Calculated properties

We ran DFT-r2SCAN on La2NiS4 (I4/mmm) (remark: doubtful: it includes the strain energy of another functional's geometry) and found that its E_form is -1.76 eV/atom.
We ran PET-OMat-S (machine-learned potential) on a C-for-B substitution in AlB2-type manganese diboride (P6/mmm, hexagonal) (1 of 16 replaced) and found that its energy of substitution is 1.82 eV.
When CsCl-type FeCo(110) (film thickness 4.0 Å) is calculated with EAM (force field), the surface formation energy is 1.75 J/m2.
When Cd2HgSTe2(010) (Imm2, orthorhombic) (film thickness 4.5 Å) is calculated with DFT-PBEsol, the IP is 5.20 eV.
We ran DFT-PBEsol on MgCd2ZnS4 (P3m1, trigonal) and found that its hole conductivity effective mass (directional harmonic mean) is 0.471 m_e, its Hill-averaged shear modulus GH is 19.37 GPa, its modulus of elasticity (Hill average) is 52.72 GPa, its stiffness matrix element C11 is 88.72 GPa and its stiffness matrix element C12 is 51.28 GPa.
When Y2HfGeO7(010) (Cm, monoclinic) (film thickness 13.9 Å) is calculated with DFT-PBE, the CBM depth below vacuum is 1.93 eV.
We ran DFT-PBE on Ga3AlN2P2(010) (Cm, monoclinic) (film thickness 8.8 Å) (remark: doubtful: it includes the strain energy of another functional's geometry) and found that its surface formation energy is 0.82 J/m2.
When a sheet of CrSBr (Pmmn) (2 layers) is calculated with DFT-r2SCAN, the maximum site-projected spin moment is 3.051 μB.